DFT results

At the r²SCAN level, CrGe2SeS2 (space group Immm) (remark: doubtful: the cell and its end members may not have kept one structure) shows a mixing energy relative to CrGe2Se3 and CrGe2S3 in the Immm structure of 9.047 meV atom⁻¹.